| compound | space group | theory | resistivity from phonons at 300 K (in the basal plane) [μΩ cm] | resistivity from phonons at 300 K (along c) [μΩ cm] | electron-phonon coupling constant λ | electrons' mean free path at 300 K [nm] |
|---|---|---|---|---|---|---|
| Ir2ZnAl | P4/mmm | DFT-r2SCAN | 2.715 | 3.187 | 0.122 | 39.90 |